First-principles data

non-crystalline Hf2Si2O5N2, one H2 molecule, at one cell's bottleneck, in a ring of 3 Hf, 2 Si, 1 N and 4 O atoms, centred 1.57 Å from the nearest atom of the undisturbed glass, closest contact H to O 1.69 Å
functional: PBE0-D3(BJ) on r2SCAN+rVV10 geometries
remark: not checked against measurements; a learned potential made the glass; bonds of the glass change
permeation barrier (highest point on the lowest-barrier path through the glass, relative to the free gas): 1.60 eV
energy barrier for diffusion along the easiest path through the glass (highest point minus lowest-energy site): 1.92 eV